| Crystal | Space group | System | Theory | Isomer shift of ¹¹⁹Sn [mm/s] |
|---|---|---|---|---|
| Sn4SbSe7 | Cm | element: Sn | r2SCAN+rVV10, calibrated | 2.83 |